Computed values

1. ordered InSe<sub>0.75</sub>S<sub>0.25</sub> (P3m1, no. 156), neutral Se<sub>i</sub>, 32-atom cell: PBE+D3(BJ) largest atomic shift in the host crystal 1.226 Å
2. In<sub>2</sub>NAs (P-4m2, no. 115), neutral As<sub>i</sub>, 32-atom cell: DFT (PBEsol) largest atomic shift in the host crystal 0.890 Å
3. alpha-Ti, neutral O<sub>i</sub>, 36-atom cell: DFT (PBEsol) largest atomic shift in the host crystal 0.040 Å
4. InAl<sub>3</sub>N<sub>3</sub>As (P3m1, no. 156), neutral As<sub>Al</sub> (next to 1 N), under +3% of biaxial strain in the (0001) plane (on the ordered crystal's own axes), 32-atom cell: DFT (PBEsol) largest atomic shift in the host crystal 1.235 Å